Simulation summary

According to HSE06, as a correction to r²SCAN+rVV10, the InAsO3 (0001) surface (space group R-3) has an ionization energy (HSE06) of 6.61 eV and an electron affinity χ of the lowest-energy surface calculated with HSE06 of 2.49 eV.
At the r²SCANh level, Ag16Ga7Al8VS32 (space group I-4) shows a ρ of 4.25 g/cc and an E_compound − E_competing phases of 6 meV/atom.